As2 Ni1 Pd1 Zn2 (P-4m2), +1.5% strain along [100], no Poisson relaxation by HSE06 hybrid DFT → D(E) averaged from about 0.2 eV below to about 0.2 eV above E_F 0.215 states/eV per atom, total energy per atom referenced to zero strain 1.709 meV atom⁻¹, stress along the uniaxial loading direction (positive for tension) 2.287 GPa